DFT results

Formula & Space group & System & Theory & ΔHf [eV atom⁻¹] \\
\hline
KPbSb & P6_3mc & - & hybrid DFT (HSE06) & -0.4 \\
Na2NiO2 & Immm & - & r2SCAN+rVV10 & -1.4 \\
Ti2SnB & R-3m & - & DFT (r2SCAN) & -0.6 \\
Gd3Si5B & P-62m & - & DFT (PBE) & -0.6 \\
Pb4Te3Se & R3m & - & r2SCAN+rVV10 & -0.5 \\
SrSi2O5 & Pmn21 & - & DFT (r2SCAN) & -3.1 \\
Ba2YGaTe5 & P-1 & - & DFT (r2SCAN) & -1.6 \\
Li2Rh & Fm-3m & - & DFT (r2SCAN) & 0.5 \\
Y3RhIr2Sn3 & P-62m & treated as non-magnetic & DFT (r2SCAN) & -0.9 \\
Ac2O2Se & P-3m1 & - & DFT (r2SCAN) & -3.4 \\
TlUS3 & R-3 & - & r2SCAN+rVV10 & -1.2 \\
NaOs2Cl6 & C2/m & - & DFT (r2SCAN) & -0.7 \\
Mg3ZnS3Br2 & P3m1 & treated as non-magnetic & r2SCAN+rVV10 & -1.4 \\
P4Se3S & Cmc2_1 & - & r2SCAN+D4 & 0.0 \\
LiNb3Ir3Ga3 & I-4m2 & - & DFT (r2SCAN) & -0.6 \\
W2P & P4/nmm & - & DFT (PBE) & -0.1 \\